Simulation summary

CrB-type SrGe (element: F) was studied in DFT-r2SCAN, where its calculated E$_{g}$ after F filling equals 0.00 eV. hexagonal Ac$_{5}$SbSe$_{4}$ (P6$_{3}$/mmc, #194) (element: F) was studied in r²SCAN+rVV10, where its calculated E$_{g}$ after F filling equals 0.00 eV.